First-principles data

At the HSE06 level, a Te_Si center in zinc orthosilicate-II (1-in-4 replacement) (remark: doubtful: it includes the strain energy of another functional's geometry) shows a substitution energy of 7.5 eV.

When bulk Sc2S3 (Fddd) is measured, the band gap is 2.8 eV. According to r2SCAN+rVV10, the (10-10) surface of Sc2S3 [R-3c] (7.4 Å film) has a calculated band gap of 2.0 eV.